| Compound | System | Theory | Remark | Result |
|---|---|---|---|---|
| CH₃C(C)N on the mixed aluminum/nickel-terminated NiAl (110) surface | - | optB88-vdW//rev-vdW-DF2 | the same calculation in rev-vdW-DF2 missed its lab check | formation energy taking CH₄(g), NH₃(g) and H₂(g) as reference states 3.83 eV |
| 180-degree domain wall lying in (010) in ferroelectric Pca21 HfO₂ | with the tetragonal pattern kept and the polar layers shifted by half a cell, strained across the polar axis by 0% along a and +1.5% along b | r²SCAN | not checked against measurements | σDW 344.5 mJ/m²; areal energy barrier for the whole domain wall to move by one step, oxygen not leaving its cation tetrahedron 38.4 mJ/m²; polarization change across the domain wall, O staying in its cation tetrahedron 99.7 μC/cm2 |
| (101)-oriented α-cristobalite SiO₂ with a single-silanol surface concentration of 4.9 × 10¹⁴ cm⁻² | Nb atom (in C16H41N4Nb; bonded to 4 N, and to O of the surface) of reacted Nb(NtBu)(NEt2)3 (turned into C16H41N4Nb (with H2 from the slab, on O)), coverage 0.61 per nm² | PBEsol ΔSCF on r2SCAN+rVV10 geometries | not checked against measurements; other products may be lower; less sure for a transition metal in a compound | core-level Nb 3d5/2 binding-energy shift (relative to Nb bonded to 4 N in gaseous Nb(NtBu)(NEt2)3) 1.59 eV |
| CH₃C(ads) → CH₂C(ads) + H(ads) on Si-terminated IrSi(011) (axes b < a < c) | - | optB88-vdW//rev-vdW-DF2 | not checked against measurements | reaction energy at infinite separation of the adsorbed species 0.09 eV |
| underdense amorphous InGaZnO₄ of density 5.24 g/cm³ | O atom (bonded to 1 In and 2 Ga; 3.13 Å from the defect) at an O vacancy holding two H (charge +2; as one H on metal and a hydroxyl; the missing O was bonded to 2 In and 2 Zn; nearest metals In at 2.0 Å, In at 2.2 Å, Zn at 2.2 Å, Zn at 2.3 Å and Ga at 3.4 Å) | r²SCAN | such values missed their lab check; a learned potential made the glass | ¹⁷O quadrupole coupling C_Q (eQV_zz/h) 5.08 MHz; η (EFG) 0.33 |
| anion dissociation (CF₃CH₂I⁻ → CF₃CH₂ + I⁻, gas phase) | parent molecule: 1,1,1-trifluoro-2-iodoethane | ωB97M-V//ωB97X-D3(BJ) | not checked against measurements | 0 K dissociation energy 0.43 eV |
| neutral Ti atom interacting with a neutral Sn atom in vacuum | lowest electronic state found, relative to the separate atoms | scalar-relativistic ωB97M-V | not checked against measurements | pair interaction energy at an interatomic distance of 0.6 Å 1038.8 eV; pair interaction energy at an interatomic distance of 0.7 Å 599.1 eV; pair interaction energy at an interatomic distance of 0.8 Å 368.5 eV; pair interaction energy at an interatomic distance of 0.9 Å 238.4 eV; pair interaction energy at an interatomic distance of 1 Å 159.5 eV; pair interaction energy at an interatomic distance of 1.1 Å 107.8 eV |
| amorphous In-Ga-Zn oxide (In:Ga:Zn = 1:3:2) | Zn atom (neighbours O at 1.94, 1.95 and 2.14 Å; H at 1.67 Å; nearest metal Ga at 3.02 Å; 1.67 Å from the defect) at an O vacancy holding one H (charge +1; as H on metal; the missing O was bonded to 1 In, 1 Ga and 2 Zn; nearest metals Ga at 1.8 Å, Zn at 1.9 Å, In at 2.4 Å, Zn at 2.6 Å and Ga at 3.6 Å) | r2SCAN ΔSCF | not checked against measurements; a learned potential made the glass; without the cell's charged background, about 0.2 eV higher per unit of positive charge | ΔEB(Zn 2p) with respect to the pristine-film Zn average 0.31 eV |